At the DFT-r2SCAN level, a two-dimensional crystal of MnTe2S6 in No. 12 (2 ML) shows a net moment of 0.3 μB/atom. According to DFT-PBEsol, Fe2CoPtB2(110) in No. 42 (film thickness 3.7 Å) has a net moment of 1.0 μB/atom. According to DFT-HSE06, a (110)-oriented film of Ir2CoZn (roughly 8 Å in thickness, outermost Co sites occupied by Fe) has a net moment of 0.6 μB/atom. At the DFT-r2SCAN level, a (110)-oriented film of Cs2TlMnCl6 (around 8 Å in thickness, indices relative to the ordered structure's axes, outermost Cl exchanged for Br) shows a net moment of 0.4 μB/atom. According to vdW-DF2, PdCo2RhO6 in No. 146 has a net moment of 0.1 μB/atom. At the PBEsol+SOC level, Hf2FePtSb2(110) in No. 122 (film thickness 6.6 Å) shows a net moment of 0.1 μB/atom. According to DFT-r2SCAN, Mn2NiAl3(110) in No. 123 (film thickness 5.9 Å) has a net moment of 1.2 μB/atom. At the DFT-r2SCAN level, a (11-20)-oriented film of NiCuAl3 (roughly 8 Å in thickness, outermost Al sites occupied by Co) shows a net moment of 0.3 μB/atom. At the DFT-r2SCAN level, FePt5 in P4/mmm shows a net moment of 0.8 μB/atom. At the DFT-HSE06 level, a (001)-oriented film of CoCr2Te4 (around 12 Å in thickness, indices relative to the ordered structure's axes, outermost Te exchanged for Se) shows a net moment of 1.0 μB/atom. According to r2SCAN+rVV10, a (101) slab of iron diindium tetraselenide (FeIn2Se4) in No. 121 (film thickness 15.4 Å) has a net moment of 0.6 μB/atom. At the r2SCAN+SOC level, TiCo5(100) in No. 65 (film thickness 3.5 Å) (remark: doubtful) shows a net moment of 1.2 μB/atom.